Calculated properties

formula & symmetry & system & method & remark & result \\
\hline
scandium carbodiimide & No. 167 & (01-12) surface plane & r2SCAN+rVV10 & - & E_surf 0.66 J/m2 \\
Bi3In5S12 & No. 2 & - & HSE & - & calculated minimum direct band gap 2.18 eV; calculated Eg^SOC 1.97 eV; D_calc 5.63 g/cc; energy above the convex hull of competing phases 16 meV per atom \\
L12 YPt3 & - & - & GGA-PBEsol & - & D_calc 16.70 g/cc; energy above the convex hull of competing phases -83 meV per atom; total density of states (TDOS) at EF 0.77 per eV per atom \\
barium cobalt arsenate & No. 147 & - & HSE06, on the structure from r2SCAN+U & - & ion-clamped dielectric constant from the HSE06 hybrid functional 2.76 \\
KHf4Se8 & No. 166 & - & r²SCAN & - & formation enthalpy -1.59 eV atom⁻¹ \\
Sr2AgIn3 & No. 8 & - & r2SCAN, for the best-conducting or the mean polarisation & - & lowest plasmon energy for the electric field along the most conductive direction or averaged over directions 10.91 eV \\
Cs5K4Au & No. 139 & - & r²SCAN & - & shear elastic modulus 2 GPa; Young's modulus 4 GPa \\
InHf3N2 & No. 194 & - & the bands' velocities (r2SCAN, with PBEsol's spin-orbit correction) & - & unscreened free-carrier plasma energy (r2SCAN meta-GGA, any SOC correction included) 2.89 eV \\
LaMgNi2Ge2 & No. 164 & - & r²SCAN & - & D_calc 6.69 g/cc; energy above the convex hull of competing phases 14 meV per atom; cohesive energy Ec 4.39 eV atom⁻¹; total density of states (TDOS) at EF 0.63 per eV per atom \\
normal spinel magnesium indate & - & - & HSE & - & calculated minimum direct band gap 3.55 eV \\
Sc2Co3Si & No. 194 & - & r²SCAN & - & bulk modulus 137 GPa \\
YNiSi3 & No. 65 & - & r²SCAN & - & net magnetization 0.00 Bohr magnetons per atom \\
Li2Fe3F8 & P4332 & - & r2SCAN+U & - & largest atomic magnetic moment 3.47 μB; saturation magnetization 0.90 T; FM stabilisation energy against the most favourable competing order 1 meV per magnetic atom \\
RbCu3Se2 & No. 164 & - & HSE & - & formation enthalpy -0.60 eV atom⁻¹ \\
ScNbNi2Pb2 & No. 160 & (11-20) surface plane, spin-paired calculation & r²SCAN & - & E_surf 1.69 J/m2 \\
TcAl3 & Immm & - & r2SCAN+rVV10 & - & bulk modulus 155 GPa \\
Y5SbTe4 & I4/mmm & - & r2SCAN+rVV10 & - & plasma frequency along the a axis 4.31 eV; ωp,b 4.31 eV; plasma frequency for light polarized along c 1.92 eV; ħω_p (largest principal component) 4.31 eV \\
orthorhombic Ba2SiO4 & Pnma & - & r2SCANh & - & ε∞ 3.25; lowest optical phonon frequency at Γ 48 cm^-1; highest zone-centre vibrational frequency including the LO shift 993 cm^-1 \\
Ca2TiSnSi2O10 & No. 2 & - & Boltzmann equation in r2SCAN & - & wave-like tunneling fraction of the lattice thermal conductivity at 300 K from the Boltzmann transport equation with r2SCAN 20.00 %; κph anisotropy (most conductive over least conductive direction) at T = 300 K in r2SCAN 1.64; minimum over directions of the r2SCAN lattice thermal conductivity (LTC) at 300 K 2.03 W/(m·K); r2SCAN average phonon linewidth-to-frequency ratio at 300 K 4.0 %; average lattice thermal conductivity at 300 K from the Boltzmann transport equation with r2SCAN 2.84 W/(m·K) \\
Sb2Se2S & No. 62 & - & r2SCAN+rVV10 & - & D_calc 5.45 g/cc; energy above the convex hull of competing phases 5 meV per atom; cohesive energy Ec 3.09 eV atom⁻¹ \\
orthorhombic ZnSnN2 & Pna21 & (320) surface & r2SCAN+rVV10 & may be polar & E_surf 1.91 J/m2 \\
LiTaTeO6 & No. 146 & - & r²SCAN & - & D_calc 6.73 g/cc; energy above the convex hull of competing phases -19 meV per atom; cohesive energy Ec 5.28 eV atom⁻¹ \\
InSe2 & C2/m & - & r2SCAN+rVV10 & - & net magnetization 0.00 Bohr magnetons per atom \\
Mg2CoNb2O8 & No. 15 & - & HSE & - & thermal-conductivity-weighted median phonon mean free path at 300 K from HSE06 BTE calculations 24.8 nm; HSE06-BTE ratio of four-phonon to total scattering for heat-conducting modes at T = 300 K 6.4 %; HSE06 lattice thermal conductivity for 50 nm grains normalized to the bulk value at 300 K 67.4 % \\
Ba3ScTe5 & No. 193 & (21-30) surface plane & r2SCAN+rVV10 & - & E_vac − EF 2.85 eV \\
Cu3TaSe4 & I-42m & - & r2SCAN, of the electrons alone, at long wavelengths & - & birefringence Δn 0.090; real part of the refractive index 3.539 \\
Na2TiTeO6 & R3 & - & HSE & - & calculated minimum direct band gap 4.58 eV; D_calc 4.24 g/cc; energy above the convex hull of competing phases -35 meV per atom \\
gallium(II) oxide & No. 44 & - & r2SCANh & - & formation enthalpy -1.75 eV atom⁻¹ \\
MgCd2S3 & No. 36 & - & G0W0 with spin-orbit coupling & - & calculated electronic band gap 3.38 eV \\
Sc3Cu & Pnma & (110) surface & r²SCAN & - & E_vac − EF 3.54 eV \\
PtSe & No. 131 & - & r²SCAN & - & mean atomic volume 21.6 Å3/atom \\
ordered HgTe0.8S0.2 & No. 160 & - & HSEsol & - & calculated electronic band gap 0.00 eV \\